Crystal  Case  Theory  Remark  Result
CH3CH2I* → CH2CH2I* + H* step on the (0001) facet of Ru precovered with 1.3 hfac per nm²  1.59 nm² cell, hfac: hexafluoroacetylacetonate  harmonic transition-state theory on r2SCAN+rVV10//rev-vdW-DF2  the same calculation in rev-vdW-DF2 missed its lab check on clean surfaces' barriers; any barrier to entering the layer is left out; may be too fast, as any rise to the separated fragments isn't counted; a reactant or product has no intact minimum; further bonds break past the saddle  log10 of the reactive sticking coefficient at 300 °C, neglecting site blocking by the layer 0.0
the reaction Rh(C2H4)2(Cp)* → Rh(C2H4)(Cp)* + C2H4* on Rh(100)  -  harmonic transition-state theory on rev-vdW-DF2  this method missed its lab check on barriers; an earlier saddle may be higher  log10 of the reactive sticking probability at 300 °C 0.0
reaction Co(iPr-amd)2* → Co(iPr-amd)* + iPr-amd* on Si-terminated CoSi2(111) precovered with 4.0 I per nm²  1.49 nm² cell, iPr-amd: N,N'-diisopropylacetamidinate  harmonic transition-state theory on r2SCAN+rVV10//rev-vdW-DF2  the same calculation in rev-vdW-DF2 missed its lab check on clean surfaces' barriers; a lower path may have been missed; any barrier to entering the layer is left out; may be too fast, as any rise to the separated fragments isn't counted; may be bound too weakly, as this method favours another spin  log10 of the reactive sticking coefficient at 300 °C, neglecting site blocking by the layer -8.0
the reaction Ni(CH2CHCH2)(Cp)* → Ni(Cp)* + CH2CHCH2* on Ni-terminated δ-Ni2Si(100) (axes b < a < c) precovered with 1.9 CH2CHCH2 per nm²  1.05 nm² cell  harmonic transition-state theory on RPBE//rev-vdW-DF2  the layer rearranges into a higher form than its reference, and a lower one may exist; no saddle was found on the path; may be too fast, as any rise to the separated fragments isn't counted  log10 of the reactive sticking coefficient at 300 °C, neglecting site blocking by the layer -12.8